{"compound": "InGaZnO4:Ce (R3m) at a doping concentration of 7.7×10²⁰ cm⁻³ (6.25% of Ga replaced)", "system": "crystal with Ga and Zn in separate layers, periodic array of neutral dopants, at the undoped r2SCAN lattice, no spin-orbit coupling", "method": "LAK on r²SCAN geometries", "remark": "not checked against measurements; its carriers are neither clearly free nor bound", "mean energy of the minority-spin Ce f level in the conduction band (above the valence band edge) [eV]": 4.35, "bottom of the minority-spin Ce f level in the conduction band (above the valence band edge) [eV]": 4.08, "top of the minority-spin Ce f level in the conduction band (above the valence band edge) [eV]": 5.10, "filling of the minority-spin Ce f level in the conduction band [%]": 0.0, "share on Ce of the minority-spin Ce f level in the conduction band [%]": 86}
{"compound": "Ce-doped MgZnO2 (Pmc2₁) with 3.12% of the Mg sites replaced by Ce (6.6×10²⁰ cm⁻³)", "system": "ordered alloy, periodic array of neutral dopants, at the undoped r2SCAN lattice, no spin-orbit coupling", "method": "LAK on r²SCAN geometries", "remark": "not checked against measurements", "mean energy of the minority-spin Ce f level in the conduction band (above the valence band edge) [eV]": 5.50, "bottom of the minority-spin Ce f level in the conduction band (above the valence band edge) [eV]": 4.82, "top of the minority-spin Ce f level in the conduction band (above the valence band edge) [eV]": 6.51, "filling of the minority-spin Ce f level in the conduction band [%]": 0.0, "share on Ce of the minority-spin Ce f level in the conduction band [%]": 76}
{"compound": "MgZnO2 (Pmc21) with Ce on 12.5% of the Mg sites (2.6×10²¹ cm⁻³)", "system": "ordered alloy, periodic array of neutral dopants, at the undoped r2SCAN lattice, no spin-orbit coupling", "method": "TASK on r²SCAN geometries", "remark": "not checked against measurements", "mean energy of the minority-spin Ce f level in the conduction band (above the valence band edge) [eV]": 6.69, "bottom of the minority-spin Ce f level in the conduction band (above the valence band edge) [eV]": 5.88, "top of the minority-spin Ce f level in the conduction band (above the valence band edge) [eV]": 8.61, "filling of the minority-spin Ce f level in the conduction band [%]": 0.0, "share on Ce of the minority-spin Ce f level in the conduction band [%]": 82}